Calculated properties

## NiAsP7 in C2/m, #12
r2SCAN+rVV10 results
cell volume per atom: 18.3 Å^3/atom

## Rh2Se3 in R-3c, #167
r²SCAN results
cell volume per atom: 19.0 Å^3/atom